First-principles data

VMo<sub>2</sub>Mn<sub>6</sub>Si<sub>3</sub> in C2/m, no. 12 by GGA-PBEsol -> computed band gap 0.00 eV
HfTi<sub>2</sub>Ga<sub>4</sub> in Immm, no. 71, at 8 GPa by r²SCAN -> lattice constant a 3.100 Å, lattice constant b 4.038 Å, lattice constant c 17.31 Å, density 8.476 g/cm³, mean distance to the nearest neighbour 2.540 Å, shortest distance from Hf to its first shell of neighbours 2.821 Å
ZnAsP in R3m, no. 160, on the lattice of HgAsP by GGA-PBEsol -> mean distance to the nearest neighbour 2.547 Å, mean distance from the Zn site to its 12 nearest neighbours 3.410 Å
Mg5STe4 in Imm2 by r²SCAN -> volume 31.1 Å³ per atom
Fe<sub>2</sub>Ni<sub>7</sub> in P-62m, no. 189, -1.2% biaxial strain in the (10-10) plane by r²SCAN -> lattice constant c 2.417 Å, density 9.011 g/cm³, mean distance to the nearest neighbour 2.371 Å, shortest distance from Fe to its first shell of neighbours 2.338 Å, longest distance from Fe to its first shell of neighbours 2.506 Å, strain normal to the (10-10) plane 0.952 %
VFe<sub>2</sub>C in Pna2<sub>1</sub>, no. 33, -2.25% uniaxial strain along [100] by PBEsol+DMFT -> largest lasting moment of a d shell in the paramagnet 0.422 μB, largest instantaneous moment of a d shell 1.809 μB, mass enhancement of the quasiparticles 1.485
HfWSi2C4 in P3m1, P3m1 order with 20% unlike pairs by HSE -> density of states within about 0.4 eV of the Fermi level 0.255 states/eV per atom
Ti2Ag3 in Cmcm by r²SCAN -> density of states within about 0.2 eV of the Fermi level 0.513 states/eV per atom, spin polarisation near the Fermi level -2.83 %, largest spin moment on one atom 1.001 μB
InGeTe<sub>3</sub> in P2<sub>1</sub>/m, no. 11 by GGA-PBEsol -> lattice constant a 5.587 Å, lattice constant b 4.245 Å, lattice constant c 12.63 Å, density 6.339 g/cm³, mean distance to the nearest neighbour 2.801 Å, β of the conventional cell 94.16 °
ScHfGa in P4/nmm, no. 129 by WC -> density of states within about 0.2 eV of the Fermi level 0.828 states/eV per atom
RuGe<sub>2</sub> in P4/mmm, no. 123, on the lattice of RuSi2 by MACE-MPA-0 (machine-learned potential) -> elastic constant C44 53.15 GPa, Poisson's ratio (Hill average) 0.364, longitudinal speed of sound in a polycrystal 6.737 km/s, transverse speed of sound in a polycrystal 3.119 km/s, elastic Debye temperature 432.1 K
LaTaN2O in Fmmm, +1% biaxial strain in the (100) plane by GGA-PBEsol -> volume 13.1 Å³ per atom